Calculated properties

[r²SCAN] Ca2AlNbO6 in R3, (01-12) surface: E_surf = 1.17 J m-2
[r²SCAN] Ti13Ta2NbN16 in P4/mmm: density = 6.94 g cm⁻³, energy above the convex hull of competing phases = 53 meV per atom, cohesive energy E_c = 6.78 eV/atom, N(E_F) = 0.42 per eV per atom
[r²SCAN] LaEuN3(010) in Cmcm: work function Φ = 3.19 eV
[r²SCAN] Mn12Al14Pb3 in P4/mmm: elastic shear modulus = 42 GPa, Young's modulus E = 105 GPa
[r²SCAN] ZrNi4Zn(311) in F-43m, spin-unpolarized: E_surf = 2.24 J m-2
[r²SCAN] Th3P4(100) in I-43d (remark: may be polar): E_surf = 1.29 J m-2
[r2SCAN+rVV10] In2VO4(AsO4) in Amm2: enthalpy of formation = -1.98 eV/atom
[r²SCAN] Ir3In3Ge4 in Im-3m: incompressibility = 129 GPa
[HSE06] Y2Mo3O12 in C2/c: magnetic moment = 0.00 Bohr magnetons per atom
[r²SCAN] Cs2Mo2O7(001) in P-1: ionisation energy = 7.15 eV
[HSE06] Sr4Sb6O19 in I41/amd: computed energy gap = 2.91 eV
[the study of a defect (r2SCAN, against HSE06's band edges)] MgHfO3 in R3c, chlorine at an interstitial site: energy of formation of the defect with the Fermi energy at the gap centre, in the growth limit that favours it = 5.04 eV, interstitial incorporation energy of chlorine from its elemental phase, with the Fermi level at the centre of the band gap = 3.84 eV
[r²SCAN] Li3Sb(OH)6Cl2(02-21) in R-3m: E_surf = 0.29 J m-2
[r²SCAN] La3AsS3(31-42) in R3c: E_surf = 0.81 J m-2
[r²SCAN] Nb3Ru in Fm-3m, (110) surface: work function Φ = 4.39 eV
[r2SCAN+rVV10, against HSE06's band edges] ordered Cd0.5Zn0.5Te in P-4m2, antimony-on-tellurium substitution: depth of the defect's deepest level from the nearer band edge = 0.60 eV, dopant acceptor ionization energy E_A − E_V = 0.60 eV